Formula & Space group & Method & Hole mass (harmonic mean over directions) [m_e] & Shear modulus (Hill average) [GPa] & Young's modulus (Hill average) [GPa] & Elastic constant C11 [GPa] & Elastic constant C12 [GPa] \\
\hline
SrCa2Se3 & P-3m1 & r2SCAN & 0.441 & 33.52 & 82.02 & 91.26 & 25.24 \\